Computed values

According to LDA, mercury thioindate [Fd-3m] (remark: doubtful: it includes the strain energy of another functional's geometry) has a formation energy of -0.61 eV/atom.